Simulation summary

## tetragonal HfBr2F2 [I4/mmm]
r2SCAN+D4 results
theoretical density: 4.72 g/cc
energy relative to competing phases: 66 meV per atom

## Sc2ZrS4 [Cmmm]
PBEsol results
E_form: -1.93 eV atom⁻¹

## La4Bi2O6(SO4)Se2 [Pc]
r2SCAN results
energy relative to competing phases: 21 meV per atom

## cubic Na3PS4
r2SCAN results
optical permittivity ε_opt: 3.99

## NiCd [P4/mmm]
r2SCAN results
magnetization M: 0.00 μB/atom

## Ca4Rh6InP6 [Im-3m]
PBEsol results
mean linear thermal expansion coefficient at 300 K (full QHA, PBEsol): 12.7 10⁻⁶/K
proportion of the expansion from γ > 0 modes offset by γ < 0 modes at 300 K in PBEsol: 0.0 %

## trigonal Sn2Te3I4 [P-3m1]
rev-vdW-DF2 results
E_form: -0.31 eV atom⁻¹

## cubic RbNaSiF6 [F-43m]
r2SCAN results
magnetization M: 0.00 μB/atom

## orthorhombic strontium tin sulfide Sr3SnS4 [Cmc21]
r2SCAN results
magnetization M: 0.00 μB/atom

## tetragonal ordered Cs0.4Rb0.2Na0.4H [I4/mmm]
HSE06 results
calculated direct band gap: 3.96 eV

## trigonal Ba15Be4O12Te7 [P-3m1]
r2SCAN results
theoretical density: 4.52 g/cc
energy relative to competing phases: 100 meV per atom
cohesion energy: 5.03 eV atom⁻¹

## Li2AgGa3 [I41/amd]
r2SCAN results
theoretical density: 5.78 g/cc
energy relative to competing phases: 79 meV per atom
cohesion energy: 2.62 eV atom⁻¹
total density of states (TDOS) at EF: 0.23 per eV per atom